Q: What does r²SCAN give for Na2AuTl (space group P63/mmc)?
A: The ρ is 7.54 g/cm3, the energy above the lowest-energy combination of other phases is -6 meV per atom, the energy of cohesion is 2.17 eV atom⁻¹ and the density of states at the Fermi level is 0.37 per eV per atom.

Task: estimate the r²SCAN result for Li1 Ni1 Si1 (space group P6₃/mmc, #194).
Answer: volume per atom 11.5 Å³ per atom